Compound; Symmetry; System; Theory; Remark; Result
LuAG (lutetium aluminum garnet); -; hafnium at the lutetium position, substituted fraction x = 1/12; HSE06 hybrid DFT; doubtful: two programs disagree under PBEsol; ΔE_sub 2.55 eV
stannite Cu2CdGeSe4; I-42m; (100) surface, 5.7 Å film; r2SCAN meta-GGA; -; "nearest-neighbor distance averaged over all atoms 2.338 Å; film thickness t from the outermost nuclear positions 5.768 Å; shortest nearest-neighbor distance 2.295 Å"
tetragonal ordered Mg₀.₅Zn₀.₅O(100) surface; P4/nmm; film thickness 7.5 Å; rigid-ion Morse (force field); -; surface energy 1.97 J/m2
trigonal Nb₁₂Ga₆B₅C; P-31m; -; SevenNet-l3i5 (machine-learned potential); -; "transverse wave speed c_T in a polycrystalline solid 2.883 km/s; Debye temperature derived from elastic moduli 388.5 K"
rhombohedral Gd₃YO₆; R-3; lead at the yttrium position (site 2 of 2), substituted fraction x = 1/4; DFT (PBEsol); doubtful; total spin magnetic moment of the cell 83 μB
Ag5Cu; Cm; -; MEAM (force field); -; average volume per atom 16.0 Å^3/atom
monoclinic lithium superoxide (LiO₂); P2₁/c; neutral vacancy on the oxygen sublattice (4-fold site), supercell of 24 atoms; DFT (PBEsol); -; highest spin magnetic moment among all atomic sites 0.344 μB
hexagonal BaAgSb; P-6m2; bismuth at the antimony position (site 2 of 2), substituted fraction x = 1/12; HSE06 hybrid DFT; doubtful: it includes the strain energy of another functional's geometry; ΔE_sub 0.39 eV
Ba2CuGa3Ge4; P-4m2; neutral Ge-on-Ga antisite (5-fold site), 30-atom cell, from the pure elements; DFT (PBEsol); -; ΔE_f 0.44 eV
rhombohedral Nb₃W; R-3m; -; OFR2; -; density of states within about 0.4 eV of the Fermi energy 1.151 states/eV per atom
trigonal Fe₂Ni₇; P-31m; neutral vacancy on the nickel sublattice (next to 6 Fe and 6 Ni), supercell of 27 atoms; PBEsol+DMFT; -; "highest long-lived on-site d-electron moment in the paramagnetic (PM) phase 2.347 μB; largest unscreened (instantaneous) d-shell local moment 2.656 μB"
trigonal Hf₃V₂Se₉Te; P3m1; neutral antisite tellurium on the vanadium sublattice (next to 3 Se and 3 Te), supercell of 45 atoms; PBEsol+DMFT; -; "highest long-lived on-site d-electron moment in the paramagnetic (PM) phase 1.466 μB; largest unscreened (instantaneous) d-shell local moment 2.262 μB"
orthorhombic Sr₂CaGa₂Ge₂; Immm; neutral antisite calcium on the strontium sublattice, 35-atom supercell, elemental reference states; PET-OMat-S (machine-learned potential); -; ΔE_f -0.04 eV
orthorhombic Ti₅TaCo₆(010) surface; Cmmm; film thickness 18.8 Å; r2SCAN meta-GGA; doubtful; surface energy 2.31 J/m2
TaNi6Zn; P-6m2; -; TM; doubtful: the average over energy may be far from the value at the Fermi level itself, and can even change the other way; density of states within about 0.4 eV of the Fermi energy 0.850 states/eV per atom
tetragonal YV₂Al₄(101) surface; I4/mmm; film thickness 4.1 Å; PET-OMat-S (machine-learned potential); -; surface energy 1.59 J/m2